amorphous SiO2 with 4.1 OH per nm², inhibitor layer of imidazole (bound by imidazole → imidazole*), 1.45 nm² cell, 0.7 molecules per nm² | transition-state theory on rev-vdW-DF2//r2SCAN+rVV10 (remark: r2SCAN+rVV10 missed its lab check on layers' densities and losses; one patch of a glass that a learned potential made; the slab has a lower form; this layer may not form) | lg(k_des/s⁻¹), molecular desorption, T = 150 °C 2.7 | lg(k_des/s⁻¹), molecular desorption, T = 250 °C 5.5 | lg(k_des/s⁻¹), molecular desorption, T = 350 °C 7.3 | lg(k_des/s⁻¹), molecular desorption, T = 450 °C 8.6
Ru(0001) (clean surface), tris(dimethylamino)silane adsorbed on a full inhibitor layer of (dimethylamino)trimethylsilane (bound by SiMe3(NMe2) → SiC5H14N* + ½ H2; 1.9 per nm²), surface cell area 1.57 nm² | transition-state theory on r2SCAN+rVV10 (remark: not checked against measurements; with estimated vibrations) | lg(k_des/s⁻¹), molecular desorption, T = 150 °C 12.8